First-principles data

PBEsol on r2SCAN geometries gives an N vacancy (4.4 Å into the electrode from the electrode's outer plane; nearest its centre are Ta at 1.9 Å, Ta at 1.9 Å and Ta at 2.0 Å) in a stack of amorphous SiO2 layer between (001)-oriented TaN electrodes with an additional 4.0 oxygen atoms per square nanometre (remark: atoms' shifts narrowly missed their lab check; one small model of the interface) a defect-induced N 1s core-level binding energy shift (initial-state approximation, single atom at 3.3 Å from the defect centre, lower-valued of 2 groups there) of -0.05 eV and a mean defect-induced chemical shift of the nitrogen 1s binding energy (initial state, 2 atoms, higher-valued of 2 environments at 3.3 Å from the defect centre) of 0.08 eV.

PBEsol on HSE06 geometries predicts that an N vacancy (charge -1; 3.3 Å into the GaN from the interface at the N face (000-1) of GaN; nearest its centre are Ga at 1.7 Å, Ga at 1.8 Å and Ga at 1.9 Å) in a stack of Si3N4 on the polar faces of GaN (remark: atoms' shifts narrowly missed their lab check; one small model of the interface) has a mean defect-induced chemical shift of the nitrogen 1s binding energy (initial state, 2 atoms, higher-valued of 2 environments at 3.1 Å from the defect centre) of -0.23 eV, an average initial-state N 1s BE shift due to the defect for the 2 atoms in the lower-valued of 2 groups 3.2 Å from its center of -0.45 eV, a mean defect-induced chemical shift of the nitrogen 1s binding energy (initial state, 2 atoms, higher-valued of 2 environments at 3.2 Å from the defect centre) of -0.34 eV, a defect-induced N 1s core-level binding energy shift (initial-state approximation, single atom at 3.3 Å from the defect centre, lower-valued of 2 groups there) of -0.47 eV, an initial-state N 1s core-electron binding energy shift (ΔCEBE) induced by the defect on one atom lying 3.3 Å from its centre, the higher in value of 2 classes at that radius of -0.41 eV and a defect-induced initial-state ΔEB(Ga 2p) for one atom at a distance of 3.3 Å from the defect center of -0.38 eV.